DFT results

According to rev-vdW-DF2, the reaction CH3OH* → CH3O* + H* on Mo(110) has an O–H distance in the transition state, breaking bond of 1.18 angstrom, a TS imaginary mode frequency with a frozen slab (absolute value) of 1087 cm⁻¹, a transition-state net Bader charge of the adsorbate of -0.36 e and a ZPE correction to E_a,fwd of -0.18 eV.